According to GGA-PBEsol, amorphous Ru48Ta12C40 (melt-quenched) (remark: some light atoms bonded to each other; a learned potential made the glass) has an electronic DOS N(εF) per atom of 0.56 states/(eV atom). At the r²SCAN level, a Si dangling bond with N_3 back-bonding and an added H, near the Si3N4/Al0.25Ga0.75N interface on the polar faces (interface 2, Al0.25Ga0.75N (000-1) (N face)/amorphous Si3N4, d = 1.0 Å into the Si3N4) (remark: one site in one model; a lower structure may be missing; a form with H as a separate proton is probably lower; not checked against measurements) shows an Eb,H (positive if bound) w.r.t. interstitial H 5.7 Å into amorphous Si3N4 at EF = EV(Al0.25Ga0.75N) of -2.61 eV. According to HSE, the Ga-Hf pair (Ga_Zr–Hf_Zr) in m-zirconia (charge 0, spin 1/2, about C1 symmetry, nucleus: O with 1 Ga at 1.91 Å and 2 Zr at 2.03 to 2.15 Å, 2.74 Å from the atom with the most spin) (remark: a lower, rearranged state exists) has a ¹⁷O principal hyperfine coupling constant (smallest in magnitude) of -0.02 MHz, a ¹⁷O A-tensor eigenvalue of intermediate magnitude of 0.17 MHz, a ¹⁷O HFC principal value Aii (greatest in magnitude) of -10.3 MHz and an A_iso^core(¹⁷O) of 2.56 MHz. According to HSE, polar o-HfO2 co-doped on the cation sublattice with Sr (3.12%) and W (3.12%) (unstressed, disorder represented by a single Hf30SrWO64 quasirandom cell) (remark: not checked against measurements) has a lattice constant a of 5.265 Å, a unit-cell edge b of 5.048 Å and a c of 5.079 Å. At the r²SCAN level, Be on Ga's site next to Ca on Ga's site in wurtzite GaN [P63mc] (net spin 1 μB at charge -1 and 0 μB at charge -2) (remark: the pair isn't bound at some charges; such barriers missed their lab check, and real ones can be far lower) shows a classical barrier to electron trapping by the defect in charge state -1, from configuration-coordinate curves of 0.27 eV, a Marcus barrier for conduction-band electron capture by the -1 charge state of 0.39 eV and a hole capture barrier from Marcus theory (initial charge state -2) of 0.09 eV. According to r²SCAN + Landauer transport, B in fcc Cu (at the Σ5 (001) twist GB) (interstitial site, solute coverage 3.13 atoms/nm²) (remark: this method missed its lab check on pure metals' clean boundaries; the solute changed the boundary's structure; may not be converged) has a solute contribution to the specific grain boundary resistance of 0.144 fΩ m², a specific resistance of 0.303 fΩ m², an average reflection probability R of 25.1 % and a Landauer conductance per unit area of 0.8290 ×10¹⁵ S/m². According to r²SCAN, a molecule of O2 occupying an interstice in an amorphous oxide of In and Ga in the atomic ratio 1:5 (charge 0, as a triplet O2 molecule, with O bonded to In at 2.55 Å, and O bonded to no metal) (remark: a learned potential made the glass) has an O–O bond distance of 1.213 Å, a highest local vibrational mode frequency of the defect (harmonic, frozen host) of 1496 cm⁻¹ and a mean QTAIM charge of those O atoms of -0.08 e. At the r²SCAN+rVV10 level, a Cl atom (bonded to Hf of the surface) of reacted SiMe3Cl (split into C3H9Si (on O) and Cl (on Hf)) on bare amorphous HfO2 (coverage 0.84 per nm²) (remark: one small patch, and a learned potential made the glass; other products may be lower) shows a Cl–Hf(surf) bond length of 2.39 Å and a height above the topmost non-hydrogen atom of the adsorbate-free surface of 0.5 Å.